RhSi (space group P2_13, no. 198), free-standing [100] NW (diameter 0.46 nm), 6 atoms/cell, cell formula Rh3Si3
functional: r2SCAN
remark: this method missed its lab check on elements' work functions; partly reconstructed from the ideal cut
work function Φ: 4.48 eV

CoSi (space group P2_13, no. 198), free-standing [111] NW (diameter 0.98 nm), 54 atoms/cell, cell formula Co27Si27
functional: r2SCAN
remark: this method missed its lab check on elements' work functions; partly reconstructed from the ideal cut; magnetic here, unlike the bulk, perhaps spuriously
work function Φ: 4.72 eV

Cu (space group Fm-3m, no. 225), freestanding (110) thin film (t = 0.76 nm), 6-atomic-layer slab, ordered Cl adsorption on the top side at a coverage of 5.5 × 10¹⁴ atoms/cm²
functional: RPBE on rescaled r2SCAN geometries
remark: this method missed its lab check on elements' work functions
average work function of the top and bottom surfaces: 4.92 eV

free-standing graphene with a single C vacancy whose 3 rim atoms are replaced by N, in a periodic sheet of 71 atoms
functional: r2SCAN+rVV10
work function: 4.62 eV

ScAl3 (space group Pm-3m, no. 221), freestanding (111) thin film (t = 1.18 nm), 5-atomic-layer slab, ordered O adsorption on the top side at a coverage of 3.5 × 10¹⁴ atoms/cm²
functional: r2SCAN
remark: this method missed its lab check on elements' work functions
average work function of the top and bottom surfaces: 4.31 eV

AlCl adsorbed on Ni(111), supercell area of 0.85 nm²
functional: rev-vdW-DF2
work function at an adsorbate density of 9.4 nm⁻²: 4.59 eV
Δq_Bader per adsorbate (mean, negative for electron gain) at 9.4 nm⁻²: 0.98 e
work function at an adsorbate density of 10.6 nm⁻²: 4.54 eV
Δq_Bader per adsorbate (mean, negative for electron gain) at 10.6 nm⁻²: 0.96 e

NiAl (space group Pm-3m), free-standing 0.4 nm thick (110) film, 2 atomic layers
functional: PBEsol on rescaled r2SCAN geometries
remark: this method missed its lab check on elements' work functions
work function Φ: 4.85 eV

coherently strained Ti on Ir(100), 3 atomic layers
functional: r2SCAN+rVV10
Φ: 4.22 eV
min. distance, first deposited layer to substrate iridium atoms: 2.71 angstrom
magnitude of the Hirshfeld spin moment per top-layer atom: 1.20 Bohr magnetons
surface-layer d-band centre with respect to the Fermi level: 1.34 eV

coherently strained Pd on Mo(110), coverage of 1 monolayer
functional: r2SCAN+rVV10
Φ: 4.48 eV
min. distance, first deposited layer to substrate molybdenum atoms: 2.69 angstrom
mean Bader charge per first-layer atom: -0.35 e
magnitude of the Hirshfeld spin moment per top-layer atom: 0.00 Bohr magnetons
surface-layer d-band centre with respect to the Fermi level: -2.55 eV

coherently strained Re on Al(100), coverage of 1 monolayer
functional: r2SCAN+rVV10
Φ: 5.30 eV
min. distance, first deposited layer to substrate aluminum atoms: 2.66 angstrom
magnitude of the Hirshfeld spin moment per top-layer atom: 0.24 Bohr magnetons
surface-layer d-band centre with respect to the Fermi level: -0.78 eV

coherently strained Pd on Ir(100), coverage of 1 monolayer
functional: r2SCAN+rVV10
Φ: 4.96 eV
min. distance, first deposited layer to substrate iridium atoms: 2.72 angstrom
mean Bader charge per first-layer atom: -0.04 e
magnitude of the Hirshfeld spin moment per top-layer atom: 0.00 Bohr magnetons
surface-layer d-band centre with respect to the Fermi level: -2.33 eV

Os (space group P6_3/mmc, no. 194), free-standing [0001] NW (diameter 1.24 nm), 37 atoms/cell
functional: r2SCAN
remark: this method missed its lab check on elements' work functions; magnetic here, unlike the bulk, perhaps spuriously
work function Φ: 4.99 eV